Simulation summary

crystal; system; functional; remark; core-level Hf 4f7/2 binding energy (from the vacuum level of the adsorbate-free surface, calibrated to one measured line) [eV]
hydroxylated monoclinic HfO2(001), with 7.6 bridging OH per nm²; "surface Hf atom (bonded to 6 O, and to O of the adsorbate; 1.1 Å below the adsorbate-free surface's top heavy atom) beside intact adsorbed HCOOH, coverage 0.95 per nm²"; HSE06 ΔSCF on r²SCAN+rVV10 geometries; "its lab check passed, but had no case like this; its calibration, in a metal, may not carry over; at best metastable, as a reacted form is lower; less sure for a transition metal in a compound"; 21.49